Calculated properties

According to r2SCAN, ScHf2Ir9 (space group P4/mmm) has a theoretical band gap of 0.00 eV.